DFT results

crystal, space group, functional, permittivity at 633 nm (ε1), permittivity at 633 nm (ε2)
Y₄PdAl₁₂, No. 229, r2SCAN meta-GGA, 0.61, 25